hexagonal Nb5N6 (P63/mcm) was studied in PBEsol, where its density equals 7.60 g/cc, its energy above the convex hull of competing phases equals -41 meV/atom and its DOS at EF equals 0.41 per eV per atom. Within r²SCAN, rhombohedral LuSc(BO3)2 (R-3) is found to have a density of 5.28 g/cc, an energy above the convex hull of competing phases of 4 meV/atom and a cohesion energy of 7.08 eV atom⁻¹. Measurements on TiO2 (Pbca) find a density of 4130 kg/m³, or 4.13 g/cm³ (brookite). Measurements on TiO2 (phase not stated) find a cohesive energy of 1916 kJ/mol (atomization enthalpy from thermochemical formation enthalpies). brookite TiO2 (Pbca) was studied in r²SCAN, where its density equals 4.12 g/cc, its energy above the convex hull of competing phases equals -146 meV/atom and its cohesion energy equals 6.78 eV atom⁻¹. monoclinic Y5W2O12 (C2/m) was studied in r²SCAN, where its density equals 6.64 g/cc, its energy above the convex hull of competing phases equals 15 meV/atom and its cohesion energy equals 7.09 eV atom⁻¹. tetragonal B2CS (I-42d) was studied in r2SCAN+rVV10, where its density equals 3.10 g/cc, its energy above the convex hull of competing phases equals 51 meV/atom and its cohesion energy equals 6.10 eV atom⁻¹. monoclinic Mg5Au4Ge (C2/m) was studied in r²SCAN, where its density equals 9.21 g/cc, its energy above the convex hull of competing phases equals 50 meV/atom, its cohesion energy equals 3.10 eV atom⁻¹ and its DOS at EF equals 0.27 per eV per atom. rhombohedral MoSe7F48 (R-3) was studied in HSE06+D3, where its density equals 3.15 g/cc and its energy above the convex hull of competing phases equals 1 meV/atom. Within r2SCAN+rVV10, monoclinic Ag12Zn11In12OsSe36 (Cm) is found to have a density of 5.75 g/cc, an energy above the convex hull of competing phases of 63 meV/atom, a cohesion energy of 3.23 eV atom⁻¹ and a DOS at EF of 0.02 per eV per atom. monoclinic Zr8C3N2 (C2/m) was studied in r²SCAN, where its density equals 6.47 g/cc, its energy above the convex hull of competing phases equals 27 meV/atom, its cohesion energy equals 7.14 eV atom⁻¹ and its DOS at EF equals 0.36 per eV per atom. orthorhombic PrTeI (Pmmn) was studied in HSE06, where its density equals 4.57 g/cc and its energy above the convex hull of competing phases equals 20 meV/atom. Within r²SCAN, tetragonal NiCu2H (P4/nmm) is found to have a density of 8.78 g/cc, an energy above the convex hull of competing phases of 1 meV/atom, a cohesion energy of 3.69 eV atom⁻¹ and a DOS at EF of 0.28 per eV per atom. Mn4Fe3Al (Fmmm) was studied in r²SCAN, where its density equals 6.85 g/cc, its energy above the convex hull of competing phases equals 110 meV/atom, its cohesion energy equals 3.80 eV atom⁻¹ and its DOS at EF equals 0.60 per eV per atom. Experiment gives FeSi2 (Cmce) a density of 4.9 g/cm³ (300 K). Within r²SCAN, beta-FeSi2 is found to have a density of 5.08 g/cc, an energy above the convex hull of competing phases of -100 meV/atom and a cohesion energy of 4.95 eV atom⁻¹. tetragonal GaCrTeO6 (P42nm) was studied in r2SCAN+rVV10, where its density equals 6.18 g/cc, its energy above the convex hull of competing phases equals 1 meV/atom and its cohesion energy equals 4.78 eV atom⁻¹. Within r²SCAN, monoclinic Y5HfN6 (C2/m) is found to have a density of 6.99 g/cc, an energy above the convex hull of competing phases of -14 meV/atom, a cohesion energy of 6.62 eV atom⁻¹ and a DOS at EF of 0.12 per eV per atom. hexagonal ErNiIn (P-62m) was studied in r²SCAN, where its density equals 9.72 g/cc, its energy above the convex hull of competing phases equals 6 meV/atom and its DOS at EF equals 0.83 per eV per atom. trigonal BiMn2O6 (P-31m) was studied in r²SCAN, where its density equals 6.90 g/cc, its energy above the convex hull of competing phases equals -6 meV/atom and its cohesion energy equals 4.60 eV atom⁻¹. La2PdGa12 (P4/nbm) was studied in r²SCAN, where its density equals 6.91 g/cc, its energy above the convex hull of competing phases equals 7 meV/atom, its cohesion energy equals 3.57 eV atom⁻¹ and its DOS at EF equals 0.27 per eV per atom. Within r²SCAN, monoclinic BiO2 (C2/c) (spin-unpolarized) is found to have a density of 9.31 g/cc and a cohesion energy of 3.72 eV atom⁻¹. triclinic Hg15Cd16MoO16Se16 (P1) was studied in r²SCAN, where its density equals 7.76 g/cc, its energy above the convex hull of competing phases equals 198 meV/atom, its cohesion energy equals 2.44 eV atom⁻¹ and its DOS at EF equals 0.04 per eV per atom. Within r²SCAN, trigonal RbIn11(PF6)12 (P-3m1) is found to have a density of 3.56 g/cc, an energy above the convex hull of competing phases of 31 meV/atom and a cohesion energy of 4.02 eV atom⁻¹. Within HSE06+D3, monoclinic RuW7S16 (Cm) is found to have a density of 7.84 g/cc and an energy above the convex hull of competing phases of 113 meV/atom. Within r²SCAN, monoclinic K2CoO2 (P21/c) is found to have a density of 2.99 g/cc, an energy above the convex hull of competing phases of 18 meV/atom and a cohesion energy of 3.78 eV atom⁻¹. monoclinic CrTe5 (P2/m) was studied in r²SCAN, where its density equals 6.34 g/cc, its energy above the convex hull of competing phases equals 64 meV/atom, its cohesion energy equals 2.60 eV atom⁻¹ and its DOS at EF equals 0.24 per eV per atom. triclinic Pb27PdTi2O33 (P1) was studied in r2SCAN+rVV10, where its density equals 9.34 g/cc, its energy above the convex hull of competing phases equals 57 meV/atom and its cohesion energy equals 4.45 eV atom⁻¹. Fe14InSn (P4/mmm) was studied in r²SCAN, where its density equals 8.08 g/cc, its energy above the convex hull of competing phases equals 138 meV/atom, its cohesion energy equals 4.30 eV atom⁻¹ and its DOS at EF equals 0.70 per eV per atom. Within r2SCAN+rVV10, trigonal InSiSe3 (P-31m) is found to have a density of 5.05 g/cc, an energy above the convex hull of competing phases of -52 meV/atom and a cohesion energy of 3.73 eV atom⁻¹. monoclinic Ag2CdSnSeS3 (Cm) was studied in r2SCAN+rVV10, where its density equals 5.18 g/cc, its energy above the convex hull of competing phases equals 23 meV/atom and its cohesion energy equals 3.30 eV atom⁻¹. cubic ordered CaTe0.25S0.75 (Pm-3m) was studied in r²SCAN, where its density equals 3.11 g/cc, its energy above the convex hull of competing phases equals 100 meV/atom and its cohesion energy equals 4.66 eV atom⁻¹. cubic Al32F (P-43m) (spin-unpolarized) was studied in r²SCAN, where its density equals 2.80 g/cc, its cohesion energy equals 3.58 eV atom⁻¹ and its DOS at EF equals 0.344 per eV per atom. triclinic Ni2Zn13 (P-1) was studied in r²SCAN, where its density equals 7.79 g/cc, its energy above the convex hull of competing phases equals 64 meV/atom, its cohesion energy equals 1.96 eV atom⁻¹ and its DOS at EF equals 0.26 per eV per atom. cubic La8HoCu7O24 (Pm-3m) was studied in r2SCAN+U, where its density equals 7.37 g/cc, its energy above the convex hull of competing phases equals 98 meV/atom and its DOS at EF equals 0.06 per eV per atom.